Computed values

Calculations on O substituting for F in KPF6 (R-3) (16.7% O) with TASK yield a net spin moment of the cell of 1 μB and a largest spin moment on one atom of 0.778 μB.
With r2SCAN meta-GGA, we obtain for Pd<sub>9</sub>Ni<sub>2</sub>Te (P4/mmm) (remark: doubtful: the run may have ended in a false, metastable or unconverged electronic or spin state) a density of states within about 0.4 eV of the Fermi level of 1.097 states/eV per atom, a spin polarisation near the Fermi level of -43.60 % and a largest spin moment on one atom of 1.048 μB.
Calculations on V4CoRh5Pt2 (C2/m) with MACE-MPA-0 (machine-learned potential) yield a shear modulus (Hill average) of 110.5 GPa, a Young's modulus (Hill average) of 287.1 GPa, a highest zone-centre vibration of the computed cell of 238.0 cm⁻¹, an energy of mixing from V2Rh3Pt and V2Co3Pt in the Cmmm structure of -4.044 meV/atom, a Poisson's ratio (Hill average) of 0.299 and a longitudinal speed of sound in a polycrystal of 5.751 km/s.
Calculations on Li5Y3 (Amm2) with PET-OMat-S (machine-learned potential) yield a volume of 25 Å³ per atom.